DFT results

Formula; Functional; Remark; Barrier height for holes going from the film to the substrate [eV]; Barrier height for electrons going from the substrate to the film [eV]
R-3m KErS2(10-11) on R-3m Sb2Te3(0001); r2SCAN+rVV10 with HSE06 band edges; 4f levels left out; -0.820; 2.17
RbHoO₂(10-14) [R-3m] deposited on MoSe₂(0001) [P6₃/mmc], coincidence cell 2; r2SCAN+rVV10 with HSE06 band edges; 4f levels left out; -0.0195; 3.64
LiCoO₂(10-14) [R-3m] deposited on MoSe₂(0001) [P6₃/mmc], coincidence cell 2; r2SCAN+rVV10 with HSE06 band edges; -; -0.982; 1.87
AlAs(110) [F-43m] deposited on InGaAs₂(112) [P-4m2] [zincblende (110)]; r2SCAN+rVV10 with HSE06 band edges; -; -0.801; 0.619
Fm-3m HfO2(110) on Pm-3m BaSnO3(110); r2SCAN+rVV10 with HSE06 band edges; -; 0.717; 3.56
HgI₂(001) [P4₂/nmc] deposited on MoTe₂(0001) [P6₃/mmc]; r2SCAN+rVV10 with HSE06 band edges; -; -1.06; -0.496
Cs₂PtC₂(10-10) [P-3m1] deposited on MoSe₂(0001) [P6₃/mmc]; r2SCAN+rVV10 with HSE06 band edges; -; 1.28; 1.40
Ca₂Pt₃O₈(0001) [R-3m] deposited on SnS₂(0001) [P-3m1]; r2SCAN+rVV10 with HSE06 band edges; -; 1.03; 1.71
Cu₂HgSiSe₄(110) [Pmn2₁] deposited on ZrO₂(101) [P4₂/nmc]; r2SCAN+rVV10 with HSE06 band edges; -; 2.90; -1.75
ZrOS(110) [P2₁3] deposited on BaSnO₃(110) [Pm-3m]; r2SCAN+rVV10 with HSE06 band edges; -; 1.64; 2.53
BaSrTi₂O₆(100) [I4mm] [perovskite (110)] deposited on GaAs(110) [F-43m]; r2SCAN+rVV10 with HSE06 band edges; -; -3.36; -1.36
SrCO₃(001) [Pnma] deposited on SnF₃(111) [Fm-3m]; r2SCAN+rVV10 with HSE06 band edges; -; -0.113; 2.32